amorphous SiO<sub>2</sub> with 4.1 OH/nm², tricarbonyl(cycloheptatriene)molybdenum adsorbed on a full inhibitor layer of trimethoxy(propyl)silane (bound by Si(nPr)(OMe)3 + H* → SiC5H13O2* + CH4O; 2.8 per nm²), in-plane cell area 1.45 nm² / optB88-vdW//r2SCAN+rVV10 (remark: not checked against measurements; one patch of a glass that a learned potential made; the slab has a lower form) / molecular adsorption energy (negative if bound): -0.79 eV
clean molybdenum (110) surface, H2O adsorbed on a full inhibitor layer of bis(dimethylamino)dimethylsilane (bound by SiMe2(NMe2)2 → SiC6H17N2* + ½ H2; 2.0 per nm²), in-plane cell area 1.54 nm² / r2SCAN+rVV10 (remark: this method missed its lab check on layers' densities and losses; includes a rearrangement of the surface) / molecular adsorption energy (negative if bound): -0.40 eV
amorphous Si<sub>3</sub>N<sub>4</sub> with surface densities of 4.3 NH<sub>2</sub> and 4.3 NH per nm², tricarbonyl(trimethylenemethane)ruthenium adsorbed on a full inhibitor layer of butyltrihydroxysilane (bound by Si(nBu)(OH)3 + NH2* → SiC4H11O3* + NH3; 3.4 per nm²), in-plane cell area 1.16 nm² / HSE06-D3(BJ)//r2SCAN+rVV10 (remark: not checked against measurements; one patch of a glass that a learned potential made; the slab has a lower form) / molecular adsorption energy (negative if bound): -0.53 eV
clean tungsten (110) surface, MoCl5 adsorbed on a full inhibitor layer of benzotriazole (bound by benzotriazole → C6H5N3*; 2.0 per nm²), in-plane cell area 1.48 nm² / optB88-vdW//r2SCAN+rVV10 (remark: not checked against measurements) / molecular adsorption energy (negative if bound): -1.96 eV
amorphous HfO<sub>2</sub> with 6.7 OH/nm², C6H6 adsorbed, in-plane cell area 1.19 nm² / optB88-vdW//r2SCAN+rVV10 (remark: not checked against measurements; one patch of a glass that a learned potential made) / molecular adsorption energy (negative if bound): -0.78 eV
amorphous Al<sub>2</sub>O<sub>3</sub> with 7.2 OH/nm², Mo(CO)6 adsorbed on a full inhibitor layer of 1,2,4-triazole (bound by triazole + OH* → C2H2N3* + H2O; 2.7 per nm²), less one molecule per cell,, in-plane cell area 1.11 nm² / rev-vdW-DF2//r2SCAN+rVV10 (remark: not checked against measurements; one patch of a glass that a learned potential made; the slab has a lower form) / molecular adsorption energy (negative if bound): -0.47 eV
amorphous TiO<sub>2</sub> with 4.1 OH/nm², tricarbonyl(trimethylenemethane)ruthenium adsorbed on a full inhibitor layer of ethanol (bound by EtOH + OH* → C2H5O* + H2O; 4.1 per nm²), less one molecule per cell,, in-plane cell area 1.46 nm² / ωB97M-V//r2SCAN+rVV10 (remark: not checked against measurements; one patch of a glass that a learned potential made) / molecular adsorption energy (negative if bound): -0.71 eV
clean ruthenium (0001) surface, bis(ethylcyclopentadienyl)ruthenium adsorbed on a full inhibitor layer of aniline (bound by aniline → C6H6N* + ½ H2; 1.9 per nm²), in-plane cell area 1.57 nm² / rev-vdW-DF2//r2SCAN+rVV10 (remark: not checked against measurements) / molecular adsorption energy (negative if bound): -0.87 eV
clean copper (111) surface, bis(ethylcyclopentadienyl)ruthenium adsorbed on a full inhibitor layer of butanethiol (bound by BuSH → C4H9S* + ½ H2; 6.1 per nm²), in-plane cell area 1.48 nm² / r2SCAN+rVV10 (remark: not checked against measurements) / molecular adsorption energy (negative if bound): -0.45 eV
bare TiN(100), dicarbonyl(methylcyclopentadienyl)(nitrosyl)molybdenum adsorbed on a full inhibitor layer of bis(dimethylamino)dimethylsilane (bound by SiMe2(NMe2)2 → SiC4H12N* + C2H6N*; 1.1 per nm²), 1.78 nm² cell / rev-vdW-DF2//r2SCAN+rVV10 (remark: not checked against measurements; it binds more strongly between the inhibitors) / molecular adsorption energy (negative if bound): -0.97 eV
bare Pt(111), Mo(CO)6 adsorbed, 1.07 nm² cell / RPBE//r2SCAN+rVV10 (remark: not checked against measurements; a lower, reacted state exists; its electronic state is in doubt) / molecular adsorption energy (negative if bound): -0.21 eV